Computed values

## p(2×2)-O/Ir(111) (0.25 ML, fcc hollow), surface O atom (bonded to 3 Ir, and to Sn of the adsorbate; level with the adsorbate-free surface's top heavy atom) beside intact adsorbed Sn(NMe2)4, adsorbed at a surface density of 0.98 × 10¹⁴ per cm²
r2SCAN+rVV10 results
remark: partly dissociated, with a bond stretched by over 18%
shortest bond length O-Ir: 2.03 Å
longest bond length O-Ir: 2.13 Å
bond length O-Sn (to the adsorbate): 2.40 Å